First-principles data

Formula	Symmetry	System	Theory	Remark	Result
ordered Hf₀.₅Zr₀.₅O₂	Pc	Sc_Hf–Sc_Hf, polar orthorhombic phase, Hf and Zr in alternate (001) planes, charge -1, spin 1/2, about C1 symmetry, nucleus: O with 1 Sc at 2.06 Å, 1 Zr at 2.11 Å and 1 Hf at 2.16 Å, 2.63 Å from the atom with the most spin	HSE06 hybrid DFT	this charge is never the stable one	a_iso(¹⁷O) -13.7 MHz; anisotropic ¹⁷O hyperfine coupling constant b (A∥ = a + 2b) -11.9 MHz; eQV_zz/h at the ¹⁷O nucleus 1.67 MHz; EFG asymmetry (V_xx − V_yy)/V_zz 0.67; Voronoi spin population of the atom 0.068 electrons; s-orbital spin population in the atom's PAW sphere 0.002 electrons
cubic yttrium oxide	Ia3̄	Hf_Y–V_Y, charge -1, spin 1/2, on the Y site with 6 O at a mean 2.28 Å and the Y site with 6 O at a mean 2.28 Å, about C1 symmetry, nucleus: O with 3 Y at 2.14 to 2.21 Å, 3.18 Å from the atom with the most spin	r2SCAN on HSE06 geometries	this charge is never the stable one; in a test radical the isotropic part was over 25% off the all-electron value	a_iso(¹⁷O) -6.23 MHz; anisotropic ¹⁷O hyperfine coupling constant b (A∥ = a + 2b) -6.90 MHz
beta-gallium oxide	-	C_O–V_O, charge -1, spin 1/2, on the O site with 3 Ga at a mean 1.91 Å and the O site with 4 Ga at a mean 2.01 Å, about Cs symmetry, nucleus: O with 3 Ga at 1.84 to 1.94 Å, 3.27 Å from the atom with the most spin, mean of 2 alike	DD-PBE0 on HSE06 geometries	this charge is never the stable one	a_iso(¹⁷O) -11.8 MHz; anisotropic ¹⁷O hyperfine coupling constant b (A∥ = a + 2b) -2.03 MHz; eQV_zz/h at the ¹⁷O nucleus 4.99 MHz; Voronoi spin population of the atom 0.023 electrons
monoclinic hafnium oxide	P2₁/c	C_O–W_Hf, charge -1, spin 1/2, on the O site with 4 Hf at a mean 2.20 Å, about C1 symmetry, nucleus: O with 1 W at 2.00 Å and 2 Hf at 2.05 to 2.12 Å, 2.0 Å from the atom with the most spin	HSE06 hybrid DFT	-	a_iso(¹⁷O) 3.37 MHz; anisotropic ¹⁷O hyperfine coupling constant b (A∥ = a + 2b) -6.09 MHz; eQV_zz/h at the ¹⁷O nucleus -2.47 MHz; EFG asymmetry (V_xx − V_yy)/V_zz 0.51; Voronoi spin population of the atom 0.059 electrons; integrated p spin density inside the atomic PAW sphere 0.015 electrons
cubic magnesium oxide	Fm3̄m	Ga_Mg–Ga_Mg, charge +1, spin 1/2, about C2v symmetry, nucleus: O with 1 Ga at 2.04 Å and 5 Mg at 2.11 to 2.19 Å, 4.74 Å from the atom with the most spin, mean of 2 alike	PBEsol on HSE06 geometries	this charge is never the stable one	a_iso(¹⁷O) -18.7 MHz; anisotropic ¹⁷O hyperfine coupling constant b (A∥ = a + 2b) -0.60 MHz; eQV_zz/h at the ¹⁷O nucleus -2.46 MHz; Voronoi spin population of the atom 0.006 electrons
monoclinic zirconia	P2₁/c	Hf_Zr–Oᵢ, charge +1, spin 1/2, about C1 symmetry, nucleus: O with 1 O at 1.37 Å, 2 Zr at 2.19 to 2.58 Å and 1 Hf at 2.81 Å, part of the defect and with the most spin	DD-PBE0 on HSE06 geometries	this charge is never the stable one	a_iso(¹⁷O) -39.5 MHz; anisotropic ¹⁷O hyperfine coupling constant b (A∥ = a + 2b) -101 MHz; Voronoi spin population of the atom 0.543 electrons
rutile germanium dioxide	-	Y_Ge, charge 0, spin 1/2, about Cs symmetry, nucleus: O with 3 Ge at 1.88 to 1.93 Å, 2.58 Å from the atom with the most spin, mean of 2 alike	DD-PBE0 on HSE06 geometries	-	a_iso(¹⁷O) -7.21 MHz; anisotropic ¹⁷O hyperfine coupling constant b (A∥ = a + 2b) -7.79 MHz; eQV_zz/h at the ¹⁷O nucleus 7.60 MHz; Voronoi spin population of the atom 0.041 electrons
rutile (titanium dioxide)	-	Mo_Ti, charge +1, spin 1/2, about Cs symmetry, nucleus: O with 1 Mo at 1.96 Å and 2 Ti at 1.97 to 2.01 Å, 1.96 Å from the atom with the most spin, mean of 2 alike	DD-PBE0 on HSE06 geometries	its structure isn't quite that of the measured centre	a_iso(¹⁷O) 1.99 MHz; anisotropic ¹⁷O hyperfine coupling constant b (A∥ = a + 2b) -7.11 MHz; eQV_zz/h at the ¹⁷O nucleus -1.59 MHz; Voronoi spin population of the atom 0.043 electrons